First-principles data

At the r²SCAN+rVV10 level, trigonal SrCaAg<sub>2</sub>Bi<sub>2</sub> (P3m1, trigonal) shows a nearest neighbours (Ag–Bi) of 2.86 Å, a nearest neighbours (Ca–Ag) of 3.15 Å and a nearest neighbours (Sr–Ag) of 3.32 Å.

At the r2SCAN level, cubic Cu<sub>8</sub>SeS<sub>5</sub> (F-43m, cubic) shows a states at the Fermi level of 0.26 per eV per atom.